VC (Fm-3m), F trapped at a vacancy of V; PBEsol on rescaled r2SCAN geometries (remark: not checked against measurements; run without spin, though r2SCAN would give the crystal moments; the lone vacancy reconstructs, with host C displaced off the lattice sites); log10 of the vacancies per host atom needed to trap half of the F (100 °C): -43.8; log10 of the vacancies per host atom needed to trap half of the F (400 °C): -24.0; log10 of the vacancies per host atom needed to trap half of the F (800 °C): -14.8
HfC (Fm-3m), F trapped at a vacancy of Hf; RPBE on rescaled r2SCAN geometries (remark: not checked against measurements; the lone vacancy reconstructs, with host C displaced off the lattice sites); log10 of the vacancies per host atom needed to trap half of the F (100 °C): -68.7; log10 of the vacancies per host atom needed to trap half of the F (400 °C): -37.6; log10 of the vacancies per host atom needed to trap half of the F (800 °C): -23.3